Calculated properties

formula	theory	remark	energy of the activated complex relative to the reactant in the gas phase [eV]
scission of SiCl2F2* into SiCl2F* and F* on Si-terminated MnP-type RhSi(011) (cell axes ordered b < a < c)	RPBE//rev-vdW-DF2	further bonds break past the saddle	1.23